Computed values

1. oxygen vacancy near the HfO2/GaAs(110) interface, interface 1 (upper GaAs(110) against HfO2) + 5.4 Å into a-HfO2, site with 3 bonded Hf: HSE06 (remark: one site in one model; shallow levels aren't counted; a lower structure may be missing) thermodynamically stable charge state for EF at the GaAs valence band maximum 2 e, most stable defect charge when the Fermi energy is at the bottom of the GaAs conduction band 0.00 e
2. O-vacancy defect close to the Al2O3-on-GaAs(001) interface (GaAs termination: Ga), 0.1 Å into the amorphous Al2O3 from interface 2, the lower cation-terminated (001) face of GaAs against Al2O3, at a site bonded to 1 Al + 2 Ga: r2SCAN (remark: one site in one model; shallow levels aren't counted; a lower structure may be missing) thermodynamically stable charge state for EF at the GaAs valence band maximum 2 e, most stable defect charge when the Fermi energy is at the bottom of the GaAs conduction band 0.00 e